First-principles data

cesium silver hafnium sulfide Cs2Ag2HfS4 in C222
functional: MACE-MPA-0 (machine-learned potential)
Voigt–Reuss–Hill shear modulus: 13.85 GPa
E_VRH: 34.90 GPa
ω_max(Γ) of the simulation cell: 358.8 cm^-1
Poisson's ratio (Voigt–Reuss–Hill average): 0.260
polycrystalline longitudinal sound velocity: 2.996 km s⁻¹
transverse sound velocity vt of the polycrystalline aggregate: 1.706 km s⁻¹